Calculated properties

Calculations on the reaction N-H* + MoCl5 → N-MoCl4* + HCl at a full inhibitor layer of benzenethiol (bound by PhSH + NH2* → C6H5S* + NH3; 3.4 per nm²), less one molecule per cell, on a-Si3N4 slab terminated by NH2 (4.3 nm⁻²) and NH (4.3 nm⁻²) (1.16 nm² supercell) with HSE06-D3(BJ)//r2SCAN+rVV10 (remark: not checked against measurements; from a constrained structure, not a true saddle; its edge-sharing tetrahedra may be unusually reactive; one patch of a glass that a learned potential made; the slab has a lower form) yield a ΔE_TS (vs. separated reactants) of -1.08 eV, an activation energy from the adsorbed state of 0.37 eV and a transition-state destabilization by the inhibitor (positive if raised), inhibited minus uninhibited surface at their respective best sites of 0.18 eV. Calculations on the reaction Si-CH3 + H2 → Si-H + CH4 of one molecule with one Si-CH3 bond in porous carbon-doped oxide (SiCOH) with a methyl-to-silicon ratio of 2:3 (Si27C18O45H54 supercell) (one site picked for a low-lying TS, d(Si–C) = 1.84 Å, attacked Si bound to 3 O + 1 C, leaving C to 3 H + 1 Si, ∠Si–C–X = 109°, 111°, 112°) with r2SCAN on r2SCAN+rVV10 geometries (remark: barely checked against measurements; the glass is a bond-switching model; other bonds change too; probably about 0.2 eV too low, to judge by coupled cluster on molecules) yield a transition-state energy relative to the gas-phase molecule and pristine glass of 2.96 eV and an E_act with respect to the molecule's most favorable state next to the bond of 2.97 eV. With ωB97M-V//r2SCAN+rVV10, we obtain for the reaction O-H* + MoO2Cl2 → O-MoO2Cl* + HCl at a full inhibitor layer of acetylacetone (enol) (bound by Hacac + OH* → C5H7O2* + H2O; 3.0 per nm²) on hydroxylated m-ZrO2(-111) with 4.5 bridging OH/nm² (1.33 nm² supercell) (remark: not checked against measurements) a ΔE_TS (vs. separated reactants) of 0.33 eV, an activation energy from the adsorbed state of 1.27 eV, a transition-state destabilization by the inhibitor (positive if raised), inhibited minus uninhibited surface at their respective best sites of 2.48 eV, a reaction energy from the separated reactants to the adsorbed products of -0.58 eV and a reaction energy including product desorption, relative to the separated reactants of -0.12 eV. With rev-vdW-DF2//r2SCAN+rVV10, we obtain for the reaction O-H* + HfI4 → O-HfI3* + HI at a full inhibitor layer of acetylacetone (enol) (bound by Hacac + OH* → C5H7O2* + H2O; 3.3 per nm²), less one molecule per cell, on amorphous HfO2 surface bearing 6.7 OH groups per nm² (1.19 nm² supercell) (remark: not checked against measurements; an unconfirmed saddle; one patch of a glass that a learned potential made) a ΔE_TS (vs. separated reactants) of 0.18 eV, an activation energy from the adsorbed state of 1.13 eV and a transition-state destabilization by the inhibitor (positive if raised), inhibited minus uninhibited surface at their respective best sites of 1.90 eV. With optB88-vdW//r2SCAN+rVV10, we obtain for the reaction O-H* + Hf(NMe2)4 → O-Hf(NMe2)3* + HNMe2 (Hf(NMe2)4 = tetrakis(dimethylamido)hafnium) at a full inhibitor layer of bis(dimethylamino)dimethylsilane (bound by SiMe2(NMe2)2 + H* → SiC4H12N* + C2H7N; 2.1 per nm²), less one molecule per cell, on amorphous SiO2 surface bearing 4.1 OH groups per nm² (1.45 nm² supercell) (remark: not checked against measurements; from a constrained structure, not a true saddle; one patch of a glass that a learned potential made; the reference layer relaxed to a lower form; the slab has a lower form) a ΔE_TS (vs. separated reactants) of -0.90 eV and an activation energy from the adsorbed state of 0.22 eV. With r2SCAN on r2SCAN+rVV10 geometries, we obtain for the reaction Si-Si + H2O → Si-OH + H-Si of one molecule with one Si-Si bond in amorphous hydrogenated silicon carbide (a-SiC:H) containing 42 at.% hydrogen (Si40C44H60 model) (attack on one representative Si center with 1 H, 1 C and 2 Si neighbors, breaking its 2.4 Å bond to Si with 3 C and 1 Si neighbors at 89°, 111° and 119° to that bond) (remark: barely checked against measurements; the glass is a bond-switching model; probably about 0.2 eV too low, to judge by coupled cluster on molecules) a transition-state energy relative to the gas-phase molecule and pristine glass of 2.93 eV and an E_act with respect to the molecule's most favorable state next to the bond of 3.22 eV. With rev-vdW-DF2//r2SCAN+rVV10, we obtain for the reaction [C6H5N]H* + Hf(NMe2)4 → [C6H5N]Hf(NMe2)3* + HNMe2 (Hf(NMe2)4 = tetrakis(dimethylamido)hafnium) at a full inhibitor layer of aniline (bound by aniline + OH* → C6H6N* + H2O; 4.5 per nm²), less one molecule per cell, on amorphous Al2O3 surface bearing 7.2 OH groups per nm² (1.11 nm² supercell) (remark: not checked against measurements; one patch of a glass that a learned potential made; the slab has a lower form) a ΔE_TS (vs. separated reactants) of 1.17 eV, an activation energy from the adsorbed state of 1.79 eV, a reaction energy from the separated reactants to the adsorbed products of 0.88 eV and a reaction energy including product desorption, relative to the separated reactants of 0.58 eV. Calculations on the reaction Ti-O + H2O → Ti-OH + H-O of one molecule with one Ti-O bond in TiO2 in the amorphous state (average of 3 typical bonds) with r2SCAN+rVV10 (remark: barely checked against measurements; a learned potential made the glass; probably about 0.2 eV too low, to judge by coupled cluster on molecules; the search is unsure in glasses with a metal; at some sites the attacked bond doesn't fully break; at some sites a higher saddle may lie on the way) yield a transition-state energy relative to the gas-phase molecule and pristine glass of 1.10 eV. With r2SCAN+rVV10, we obtain for the reaction HfCp(NMe2)3 → C11H22HfN3* + H* (by C-H scission; HfCp(NMe2)3 = (cyclopentadienyl)tris(dimethylamido)hafnium) at a full inhibitor layer of thiophene (bound by thiophene → C4H4S*; 2.5 per nm²), less one molecule per cell, on bare Ru(0001) (1.57 nm² cell) (remark: not checked against measurements) a ΔE_TS (vs. separated reactants) of -0.90 eV, an activation energy from the adsorbed state of 0.36 eV, a transition-state destabilization by the inhibitor (positive if raised), inhibited minus uninhibited surface at their respective best sites of 2.16 eV and a reaction energy from the separated reactants to the adsorbed products of -1.16 eV. Calculations on the reaction AlEt3 → AlEt2* + Et* (AlEt3 = triethylaluminium) at a full inhibitor layer of aniline (bound by aniline → C6H6N* + ½ H2; 2.0 per nm²) on clean (110) facet of W (1.48 nm² supercell) with r2SCAN+rVV10 (remark: not checked against measurements) yield a ΔE_TS (vs. separated reactants) of -1.70 eV, an activation energy from the adsorbed state of 0.38 eV, a transition-state destabilization by the inhibitor (positive if raised), inhibited minus uninhibited surface at their respective best sites of 1.02 eV and a reaction energy from the separated reactants to the adsorbed products of -2.80 eV. Calculations on the reaction MoO2Cl2 → MoO2Cl* + Cl* at a full inhibitor layer of acetylacetone (enol) (bound by Hacac → C5H7O2* + ½ H2; 3.3 per nm²), less one molecule per cell, on clean (110) facet of Mo (1.54 nm² supercell) with r2SCAN+rVV10 (remark: not checked against measurements; from a constrained structure, not a true saddle; its electronic state is in doubt) yield a ΔE_TS (vs. separated reactants) of -2.73 eV and an activation energy from the adsorbed state of 0.57 eV. Calculations on the reaction Ru(dmbd)(CO)3 → Ru(CO)3* + dmbd* (Ru(dmbd)(CO)3 = tricarbonyl(2,3-dimethylbutadiene)ruthenium) at a full inhibitor layer of butylphosphonic acid (bound by BuPO3H2 → PC4H10O3* + ½ H2; 5.6 per nm²), less one molecule per cell, on clean (100)-oriented TiN surface (1.78 nm² supercell) with r2SCAN+rVV10 (remark: not checked against measurements; a surface atom is drawn up, over an unknown barrier; its electronic state is in doubt; the top may be a constrained point on the way into the layer) yield a ΔE_TS (vs. separated reactants) of 7.54 eV and a transition-state destabilization by the inhibitor (positive if raised), inhibited minus uninhibited surface at their respective best sites of 8.60 eV. Calculations on the reaction [C4H9O3P]H* + RuO4 → [C4H9O3P]RuO3(OH)* at a full inhibitor layer of butylphosphonic acid (bound by BuPO3H2 → PC4H10O3* + ½ H2; 5.4 per nm²), less one molecule per cell, on clean (111) facet of Cu (1.48 nm² supercell) with optB88-vdW//r2SCAN+rVV10 (remark: not checked against measurements; its electronic state is in doubt; the reference layer relaxed to a lower form; the top may be a constrained point on the way into the layer) yield a ΔE_TS (vs. separated reactants) of -0.04 eV. Calculations on the reaction Si-N + H2 → Si-H + H-N of one molecule with one Si-N bond in hydrogenated amorphous silicon nitride (SiN:H) with 20% H (modelled as Si44N62H26) (at one 1.71 Å bond picked as typical, with the attacked Si bonded to 4 N, and the leaving N to 3 Si at angles of 111° and 131° to the bond) with r2SCAN+rVV10 (remark: barely checked against measurements; the glass is a bond-switching model; other bonds change too; probably about 0.2 eV too low, to judge by coupled cluster on molecules; the highest of 2 saddles; the attacked bond doesn't fully break) yield a transition-state energy relative to the gas-phase molecule and pristine glass of 2.44 eV and an E_act with respect to the molecule's most favorable state next to the bond of 2.04 eV. With PBE0-D3(BJ) on r2SCAN+rVV10 geometries, we obtain for the reaction Si-CH3 + HBr → Si-Br + CH4 of one molecule with one Si-CH3 bond in hydrogenated amorphous silicon carbonitride (SiCN:H) with 39% H (modelled as Si36N22C28H54) (at one 1.87 Å bond picked as typical, with the attacked Si bonded to 1 H and 3 C, and the leaving C to 3 H and 1 Si at angles of 105°, 113° and 114° to the bond) (remark: barely checked against measurements; the glass is a bond-switching model; probably about 0.2 eV too low, to judge by coupled cluster on molecules; a higher saddle may lie on the way) a transition-state energy relative to the gas-phase molecule and pristine glass of 0.94 eV and an E_act with respect to the molecule's most favorable state next to the bond of 1.16 eV.